First-principles data

[DFT-r2SCAN] Gd4S3Si in I4/mmm, no. 139: compression modulus = 84 GPa
[Meep, on r²SCAN+rVV10 with the gap of HSE06] AlCuS4Zn2 in I-42m, no. 121: wire-grid extinction ratio (ER) at λ = 365 nm = 1.2 dB, pass-axis transmittance of the wire grid at 365 nm = 95 %